Computed values

At the HSEsol level, a Li substitutional on Al (LiAl) in α-alumina (R-3c) (lowest formation energy configuration for each q) (remark: not checked against measurements) shows a trap level E_t − E_v (2-/1-) of 1.42 eV, a pressure coefficient of the (-1/-2) transition level relative to the valence band maximum of 3 meV/GPa and a pressure coefficient of E_C − ε(-1/-2) of 47 meV/GPa.
At the r²SCAN+rVV10 level, the reaction Si-Si + H2O → Si-OH + H-Si of one molecule with one Si-Si bond in amorphous Si40O70 (SiOₓ, x = 1.75) (at one 2.35 Å bond picked for a low product and as typical, with the attacked Si bonded to 3 O and 1 Si, and the leaving Si to 3 O and 1 Si at angles of 102°, 103° and 132° to the bond) (remark: this method missed its lab check on reaction energies; the glass is a bond-switching model) shows a ΔG_rxn (25 °C, each gas at 1 bar) of -0.19 eV, a ΔG_rxn (400 °C, each gas at 1 bar) of 0.47 eV and a ΔG_rxn (900 °C, each gas at 1 bar) of 1.30 eV.
At the r2SCAN level, a Ga atom (neighbours O at 1.79, 1.83, 1.84 and 1.91 Å; nearest metal Ga at 2.68 Å; 4.39 Å from the defect) at an O vacancy (charge +1; the missing O was bonded to 3 Ga; nearest metals Ga at 1.7 Å, Ga at 2.4 Å, Zn at 3.3 Å, Zn at 3.4 Å and Ga at 3.5 Å) in amorphous Ga-Zn oxide (Ga:Zn = 2:1) (remark: not checked against measurements; a learned potential made the glass; this method's Ga and In couplings were 30 to 70% too small in two measured radicals; the isotropic part lacks core polarization; this form is never the stable one in HSE06) shows an isotropic ⁶⁹Ga hyperfine interaction A_iso of 78.5 MHz, a ⁶⁹Ga hyperfine tensor eigenvalue closest to zero of 75.7 MHz, a principal ⁶⁹Ga HFCC (middle in magnitude) of 75.8 MHz and a gallium-69 principal hyperfine parameter A of largest magnitude of 84.0 MHz.
At the PBEsol ΔSCF on r²SCAN+rVV10 geometries level, an F atom (in F3W; bonded to W) of the adsorbed product of the step WF4* → WF3* + F* (earlier: WF6 dissociates at its bond to F, then the fragment gives F to the face) on bare Mo(110) (coverage 0.89 per nm²) (remark: its lab check passed, but had no case like this; the product may have lower forms) shows a F 1s BE (vs. E_F, one-point calibration to experiment) of 683.52 eV.
According to r²SCAN+rVV10, the reaction Si2H6(g) → Si2H5* + H* (dissociative adsorption; Si2H5 goes to the Ge atom and H to the Ga atom) at the two atoms of one dimer (bare Ge and bare Ga) on clean Ge(001) 2×1 (surface supercell of 2.56 nm²) has a length of the newly formed Si-Ge bond in the product of 2.39 Å and a length of the newly formed H-Ga bond in the product of 1.55 Å.
According to a collision-limit estimate on CCSD(T)//PBE0-D3(BJ), the gas-phase reaction SnF4(NHMe2) → SnF4 + HNMe2 (remark: not checked against measurements) has an upper-limit estimate of log10(k_∞ / s⁻¹) at T = 200 °C of 2.7, an upper-limit estimate of log10(k_∞ / s⁻¹) at T = 300 °C of 5.4 and an upper-limit estimate of log10(k_∞ / s⁻¹) at T = 400 °C of 7.3.
At the DD-r²SCAN level, the H-O pair (H(i)–O(i)) in IGZO (P2/m) (cation-ordered structure, lowest-energy configuration for each charge state) (remark: the pair may not be bound; the supercell may bias an open shell's anisotropy; not checked against measurements) shows a lowest principal value of the defect elastic dipole, q = +2, Fermi energy at the valence-band maximum (expansion positive) of 11.0 eV, a P_2 (principal elastic dipole components ordered P_1 ≤ P_2 ≤ P_3, positive = expansive), q = +2, E_F = E_VBM of 15.1 eV and a largest elastic dipole eigenvalue at charge +2, Fermi energy at the valence-band maximum (positive if the lattice expands) of 38.5 eV.
According to PBEsol, the band of the scissor of CH2 bonded to C and N (mixed with the antisymmetric deformation of CH3 bonded to C; the higher in wavenumber of 2 such; one mode per cell) at the reacting site after the step Hf(NEtMe)4 → Hf(NEtMe)3* + NEtMe* on bare β-Si3N4(0001) (1.5 nm² cell) (remark: not checked against measurements; the product may have lower forms; rough, from few k-points) has a per-cell infrared absorption intensity summed over x and y in the surface plane of 1.3 km/mol.
At the rev-vdW-DF2 level, N2H4 adsorbed on Rh(111) precovered with 4.0 NH per nm² (1.01 nm² cell) shows a closest N(ads)–Rh(surf) contact of 2.12 Å, a nitrogen–hydrogen bond length in the adsorbate of 1.03 Å and a N–N bond distance in the adsorbate of 1.46 Å.
According to PBEsol on r²SCAN geometries, the model's 2 O atoms bonded to four Hf and one Ta in the amorphous HfO2 in a stack of amorphous HfO2 film with TaN(001) top and bottom electrodes (remark: atoms' shifts narrowly missed their lab check; one small model of the interface; the shift's zero is unsure by a few tenths of an eV) has a mean O 1s binding energy shift in the initial-state approximation, relative to the average binding energy in amorphous HfO2 at 3–5.5 Å from the metal of 0.34 eV, a min. initial-state O 1s BE shift vs. the mean BE in a-HfO2, 3–5.5 Å from the metal of 0.11 eV and a highest oxygen 1s core-level binding-energy shift (initial state) from the average over the amorphous HfO2 region 3 to 5.5 Å from the metal of 0.57 eV.
At the B2GP-PLYP-D3(BJ)//ωB97X-D3(BJ) level, the polar dissociation of an isolated W(CO)3(NH3) molecule to W(CO)3⁻ and NH3⁺ by electron impact (remark: not checked against measurements) shows a thermodynamic threshold energy at 0 K of 9.89 eV.
At the HSE06 level, F on O's site next to a vacancy of Ga in β-Ga2O3 (C2/m) (charge 0, spin 1, on the Ga site with 4 O at a mean 1.84 Å and the O site with 3 Ga at a mean 1.91 Å, about C1 symmetry, nucleus: Ga with 6 O at 1.92 to 2.10 Å, 1.98 Å from the atom with the most spin, mean of 2 alike) (remark: the isotropic part lacks core polarization) shows a principal value of A(⁶⁹Ga) closest to zero of -41.2 MHz, a ⁶⁹Ga A-tensor eigenvalue of intermediate magnitude of -41.6 MHz and a gallium-69 hyperfine parameter along the principal axis of strongest coupling of -42.6 MHz.